Calculated properties

Crystal, Symmetry, Method, Volume [Å³ per atom]
YCe3S4, Pm-3m, r2SCAN, 23.6
Sn2RhNiLa, P4/nmm, r2SCAN, 21.2